DFT results

NiAl (space group Pm-3m), Cl-O pair (Cl on Ni's site and O off-centre on a vacant Ni site), CsCl type structure, 108-site supercell, 2.65 Å apart, on lattice sites 2.86 Å apart, sharing 2 host neighbours, O beside 4 Al and 1 Ni by RPBE on rescaled r2SCAN geometries (remark: not checked against measurements; may include binding to the vacancy beside O; the interaction reaches far, so further shells and periodic images may matter) => binding energy E$_b$ (positive values indicate an attractive interaction) 0.523 eV
hexagonal ruthenium (space group P6$_3$/mmc), O_i–P_Ru defect pair, 96-site supercell by RPBE on rescaled r2SCAN geometries (remark: not checked against measurements) => E$_{bind}$ for the most energetically favourable geometry found (positive if bound) 1.320 eV
cubic molybdenum (space group Im$\bar{3}$m), pair of substitutional Si and Cl atoms on the Mo sublattice, 108-site supercell, 3.25 Å apart, on lattice sites 3.15 Å apart, sharing 2 host neighbours by r2SCAN meta-GGA (remark: this method missed its lab check on indium's pairs in Cu and Ag; may not be converged with the k-mesh) => binding energy E$_b$ (positive values indicate an attractive interaction) 0.049 eV
Ga single atom + V_Se(top) + V_Se(bottom), nearest pair, in free-standing 1T-PtSe$_2$ monolayer by RPBE on r2SCAN+rVV10 geometries (remark: the same calculation in r2SCAN+rVV10 missed its lab check; may not be converged) => adsorption energy at the most stable site, relative to the isolated atom (positive = bound) 2.90 eV, ΔE$_{TS}$ for atom permeation, referenced to the gas-phase atom -2.03 eV, ΔE at the most stable site, relative to an adatom on the defect-free sheet -1.69 eV, energy relative to an adatom on the pristine sheet at the transition state for passing through -0.83 eV
cubic rhodium metal (space group Fm$\bar{3}$m), interstitial C paired with Ti substituting for Rh, 108-site supercell, 3.36 Å apart, sharing 3 host neighbours, C beside 6 Rh by r2SCAN meta-GGA (remark: not checked against measurements) => binding energy E$_b$ (positive values indicate an attractive interaction) 0.086 eV
orthorhombic nickel monosilicide (space group Pnma), carbon-oxygen complex with each atom occupying its own nickel vacancy in an off-centre position, MnP type structure, 96-site supercell, 3.21 Å apart, on lattice sites 3.34 Å apart, sharing 1 host neighbour, C beside 4 Si and 1 Ni, O beside 3 Si by RPBE on rescaled r2SCAN geometries (remark: not checked against measurements; may include binding to the vacancies beside the guests; the interaction reaches far, so further shells and periodic images may matter) => binding energy E$_b$ (positive values indicate an attractive interaction) -0.198 eV
one Br atom on free-standing monolayer 1H-WSe2 with two Se vacancies, one in each face and as close as they can be by rev-vdW-DF2 on r2SCAN+rVV10 geometries (remark: barely checked against measurements) => adsorption energy at the most favorable site (isolated-atom reference, positive if exothermic) 2.59 eV, deepest-site binding energy relative to ½ Br$_2$ (negative if favourable) -1.35 eV, ΔE vs a pristine-sheet adatom (deepest site) -1.61 eV
atomic fluorine (one atom) on a freestanding monolayer h-BN nanosheet with a single N-site vacancy, the relaxed defect's two sides differ, and one is called the upper by RPBE-D3(0) on r2SCAN+rVV10 geometries (remark: barely checked against measurements) => adsorption energy at the most favorable site (isolated-atom reference, positive if exothermic) 6.36 eV, deepest-site binding energy relative to ½ F$_2$ (negative if favourable) -5.39 eV, ΔE vs a pristine-sheet adatom (deepest site) -4.57 eV